[ωB97X-D3(BJ)] activated complex through which CH3OH oxidatively adds to Ir(CH2CHCH2)(CO)3 in the gas phase to yield IrH(CH2CHCH2)(CH3O)(CO)3, singlet path: bond-breaking O···H distance = 1.37 angstrom, Mayer bond order of the scissile oxygen–hydrogen bond = 0.36, forming Ir–O bond length = 2.15 angstrom, Mayer bond order of the forming Ir-O bond = 0.41, forming Ir–H bond length = 1.67 angstrom, Mayer bond order of the forming Ir-H bond = 0.53
[ωB97X-D3(BJ)] CuI + H2O → CuH(OH)I (gas phase, oxidative addition) (remark: a species has a lower, rearranged form; a species is a high-lying triplet, not what would really form): r_O–H (broken bond, product geometry) = 3.29 angstrom, MBO(O···H) for the cleaved bond in the product = 0.02, product Cu-O bond length (bond formed by the reaction) = 1.77 angstrom, MBO of the newly formed Cu–O bond in the product = 0.97, product Cu-H bond length (bond formed by the reaction) = 1.64 angstrom, MBO of the newly formed Cu–H bond in the product = 0.60
[ωB97X-D3(BJ)] transition state of the gas-phase oxidative addition CuCp + CH3OH → CuH(CH3O)Cp, singlet path: bond-breaking O···H distance = 1.74 angstrom, Mayer bond order of the scissile oxygen–hydrogen bond = 0.14, forming Cu–O bond length = 1.82 angstrom, Mayer bond order of the forming Cu-O bond = 0.83, forming Cu–H bond length = 1.43 angstrom, Mayer bond order of the forming Cu-H bond = 0.67